First-principles data

| Crystal | Space group | System | expt. | Functional | Result |
|---|---|---|---|---|---|
| iron cobalt phosphide (FeCoP) | Pnma | - | - | r²SCAN | maximum local magnetic moment 2.15 μ_B; magnetization 0.78 T; abs(P(E$_{F}$)) 42 %; energy of the lowest non-ferromagnetic order relative to the ferromagnetic state 33 meV per magnetic atom |
| negatively charged NV center in diamond with back-site germanium at a strain of (−2%, +1%, −2%) | - | - | - | r²SCAN energies of spin-polarised determinants | singlet–triplet gap (E$_{S}$ − E$_{T}$) 0.20 eV |
| Sn in Al40Ga8N48 at −1% strain | - | - | - | HSE (32% exact exchange) | energy relative to the unstrained binaries 20 meV per cation |
| intermetallic UPt$_{2}$ | Cmcm | - | - | r²SCAN | maximum local magnetic moment 1.89 μ_B; magnetization 0.00 T; abs(P(E$_{F}$)) 0.0 %; energy of the lowest non-ferromagnetic order relative to the ferromagnetic state -15 meV per magnetic atom |
| Sb solute in Cu at T = 230 °C | - | - | - | PBEsol energies in the five-frequency model | activation energy for solute diffusion 1.72 eV |
| Cs2Mg(CO3)2 | R-3m | - | - | HSE06+D3 | formation energy from the elements -1.98 eV per atom |
| intermetallic CsPd$_{3}$Pb$_{5}$ | P6/mmm | - | - | r²SCAN | volume 30.3 Å³/atom |
| 0.95 µm layer of doped (1 × 10¹⁵/cm³) GaAs | - | - | - | PBE bands matched to HSE06, with golden-rule ionisation and PBE phonon scattering in an energy-diffusion equation | field strength for a hole impact ionisation rate of 10⁴ per cm 0.296 MV/cm |
| Bi7 Cd1 Cl11 O6 | P-1 | - | - | r²SCAN | formation energy from the elements -1.32 eV per atom |
| Br1 C1 Y1 | C2/m | - | - | optB86b-vdW | magnetic moment 0.00 μ_B/atom |
| Be4 N4 Sr3 Te1 | P4/nbm | V$_\text{N}^{0}$, N-rich | - | r²SCAN | defect formation energy 5.08 eV |
| indium arsenate | I4$_{1}$/amd | - | InAsO4 (phase not stated): formation enthalpy -233.8 kcal/mol (298 K) | r²SCAN+rVV10 | formation energy from the elements -1.62 eV per atom |